DFT results

tetragonal SrMnCoP2 (I-4m2, #119)
functional: DFT (r2SCAN)
average DOS within approximately ±0.2 eV of the Fermi level: 0.500 states/eV per atom